Q: What does HSE06 on r2SCAN geometries give for a metal with a share of the trapped electrons at interstitial H (charge -1; with two electrons trapped on metals) in In-Ga-Zn oxide (amorphous, 1:2:1 metal atomic ratio) (remark: such values missed their lab check, which had only other elements; a learned potential made the glass; some sites may ionize in a larger cell; most sites include a lasting rearrangement of the glass; most sites are probably less stable than at charge +1)?
A: The absolute value of C_Q(¹¹⁵In), averaged over the 4 sites with 5-fold oxygen coordination is 346 MHz.

Task: estimate the r2SCAN result for the metal atom (of those within 4 Å) whose 1s level changes most at an O vacancy (charge +2) in amorphous In-Ga-O with In:Ga = 3:1 (remark: such values missed their lab check, which had only other elements; a learned potential made the glass; some sites aren't minima in HSE06; some sites include a lasting rearrangement of the glass).
Answer: absolute value of C_Q(¹¹⁵In), averaged over the 5 sites with 6-fold oxygen coordination 186 MHz

Task: estimate the HSE06 on r2SCAN geometries result for a metal with a share of the trapped electrons at an O vacancy holding one H (charge -1; with two electrons trapped on metals) in amorphous In-Ga-Zn oxide (In:Ga:Zn = 5:1:6) (remark: such values missed their lab check, which had only other elements; a learned potential made the glass; most sites may ionize in a larger cell; some sites aren't minima in HSE06; some sites include a lasting rearrangement of the glass; most sites are probably less stable than at charge +1).
Answer: mean magnitude of the ¹¹⁵In quadrupolar coupling constant C_Q over 29 sites where that atom is In 279 MHz, minimum magnitude of the ¹¹⁵In quadrupolar coupling constant C_Q over 29 In sites 94 MHz, magnitude of the ¹¹⁵In NQCC C_Q, highest of 29 In-occupied sites 594 MHz, standard deviation (1σ) of the magnitude of the ¹¹⁵In quadrupolar coupling constant C_Q over 29 In sites 100 MHz, absolute value of C_Q(¹¹⁵In), averaged over the 10 sites with 3-fold oxygen coordination 344 MHz and mean magnitude of the nuclear quadrupole coupling constant C_Q of ¹¹⁵In over the 5 sites bonded to 3 O and 1 H 283 MHz

Task: estimate the LAK on r2SCAN geometries result for a metal with a share of the trapped electrons at interstitial H (charge -1; with two electrons trapped on metals) in In-Ga-Zn oxide (amorphous, 1:3:2 metal atomic ratio) (remark: such values missed their lab check, which had only other elements; a learned potential made the glass; some sites may ionize in a larger cell; some sites include a lasting rearrangement of the glass; most sites are probably less stable than at charge +1).
Answer: absolute value of C_Q(¹¹⁵In), averaged over the 6 sites with 5-fold oxygen coordination 334 MHz

Task: estimate the HSE06 on r2SCAN geometries result for a metal with a share of the trapped electrons at an O vacancy holding one H (charge -1; with two electrons trapped on metals) in amorphous In-Zn oxide (In:Zn = 1:5) (remark: such values missed their lab check, which had only other elements; a learned potential made the glass; most sites may ionize in a larger cell; some sites include a lasting rearrangement of the glass; most sites are probably less stable than at charge +1).
Answer: mean magnitude of the ¹¹⁵In quadrupolar coupling constant C_Q over 10 sites where that atom is In 308 MHz, minimum magnitude of the ¹¹⁵In quadrupolar coupling constant C_Q over 10 In sites 137 MHz, magnitude of the ¹¹⁵In NQCC C_Q, highest of 10 In-occupied sites 483 MHz and standard deviation (1σ) of the magnitude of the ¹¹⁵In quadrupolar coupling constant C_Q over 10 In sites 107 MHz

Q: What does LAK on r2SCAN geometries give for a metal with a share of the trapped electrons at an O vacancy holding one H (charge -1; with two electrons trapped on metals) in In-Ga-Zn oxide (amorphous, 1:1:4 metal atomic ratio) (remark: such values missed their lab check, which had only other elements; a learned potential made the glass; most sites may ionize in a larger cell; some sites include a lasting rearrangement of the glass; most sites are probably less stable than at charge +1)?
A: The mean magnitude of the ¹¹⁵In quadrupolar coupling constant C_Q over 15 sites where that atom is In is 261 MHz, the minimum magnitude of the ¹¹⁵In quadrupolar coupling constant C_Q over 15 In sites is 136 MHz, the magnitude of the ¹¹⁵In NQCC C_Q, highest of 15 In-occupied sites is 467 MHz, the standard deviation (1σ) of the magnitude of the ¹¹⁵In quadrupolar coupling constant C_Q over 15 In sites is 89 MHz, the absolute value of C_Q(¹¹⁵In), averaged over the 5 sites with 3-fold oxygen coordination is 266 MHz and the absolute value of C_Q(¹¹⁵In), averaged over the 7 sites with 4-fold oxygen coordination is 226 MHz.

Task: estimate the r2SCAN result for the metal atom (of those within 4 Å) whose 1s level changes most at an O vacancy (charge +2) in In-Ga-Zn oxide (amorphous, 4:2:3 metal atomic ratio) (remark: such values missed their lab check, which had only other elements; a learned potential made the glass; some sites include a lasting rearrangement of the glass).
Answer: mean magnitude of the ¹¹⁵In quadrupolar coupling constant C_Q over 11 sites where that atom is In 243 MHz, minimum magnitude of the ¹¹⁵In quadrupolar coupling constant C_Q over 11 In sites 166 MHz, magnitude of the ¹¹⁵In NQCC C_Q, highest of 11 In-occupied sites 360 MHz, standard deviation (1σ) of the magnitude of the ¹¹⁵In quadrupolar coupling constant C_Q over 11 In sites 57 MHz, absolute value of C_Q(¹¹⁵In), averaged over the 4 sites with 4-fold oxygen coordination 224 MHz and absolute value of C_Q(¹¹⁵In), averaged over the 7 sites with 5-fold oxygen coordination 255 MHz

Task: estimate the LAK on r2SCAN geometries result for the metal atom (of those within 4 Å) whose 1s level changes most at interstitial H (charge +1) in In-Ga-Zn oxide (amorphous, 2:1:2 metal atomic ratio) (remark: such values missed their lab check, which had only other elements; a learned potential made the glass; some sites include a lasting rearrangement of the glass).
Answer: mean magnitude of the ¹¹⁵In quadrupolar coupling constant C_Q over 12 sites where that atom is In 224 MHz, minimum magnitude of the ¹¹⁵In quadrupolar coupling constant C_Q over 12 In sites 133 MHz, magnitude of the ¹¹⁵In NQCC C_Q, highest of 12 In-occupied sites 375 MHz, standard deviation (1σ) of the magnitude of the ¹¹⁵In quadrupolar coupling constant C_Q over 12 In sites 78 MHz, absolute value of C_Q(¹¹⁵In), averaged over the 6 sites with 5-fold oxygen coordination 260 MHz and absolute value of C_Q(¹¹⁵In), averaged over the 5 sites with 6-fold oxygen coordination 181 MHz

Task: estimate the r2SCAN result for the metal atom (of those within 4 Å) whose 1s level changes most at interstitial H (charge +1) in amorphous In-Zn-O with In:Zn = 1:1 (remark: such values missed their lab check, which had only other elements; a learned potential made the glass; some sites include a lasting rearrangement of the glass).
Answer: mean magnitude of the ¹¹⁵In quadrupolar coupling constant C_Q over 14 sites where that atom is In 205 MHz, minimum magnitude of the ¹¹⁵In quadrupolar coupling constant C_Q over 14 In sites 55 MHz, magnitude of the ¹¹⁵In NQCC C_Q, highest of 14 In-occupied sites 323 MHz, standard deviation (1σ) of the magnitude of the ¹¹⁵In quadrupolar coupling constant C_Q over 14 In sites 83 MHz, absolute value of C_Q(¹¹⁵In), averaged over the 5 sites with 5-fold oxygen coordination 244 MHz and absolute value of C_Q(¹¹⁵In), averaged over the 8 sites with 6-fold oxygen coordination 174 MHz

Task: estimate the HSE06 on r2SCAN geometries result for a metal with a share of the trapped electrons at an O vacancy holding one H (charge -1; with two electrons trapped on metals) in amorphous InGaZnO4 of low density (5.24 g/cm³) (remark: such values missed their lab check, which had only other elements; a learned potential made the glass; some sites may ionize in a larger cell; some sites include a lasting rearrangement of the glass; most sites are probably less stable than at charge +1).
Answer: mean magnitude of the ¹¹⁵In quadrupolar coupling constant C_Q over 28 sites where that atom is In 314 MHz, minimum magnitude of the ¹¹⁵In quadrupolar coupling constant C_Q over 28 In sites 150 MHz, magnitude of the ¹¹⁵In NQCC C_Q, highest of 28 In-occupied sites 572 MHz, standard deviation (1σ) of the magnitude of the ¹¹⁵In quadrupolar coupling constant C_Q over 28 In sites 98 MHz and absolute value of C_Q(¹¹⁵In), averaged over the 12 sites with 4-fold oxygen coordination 334 MHz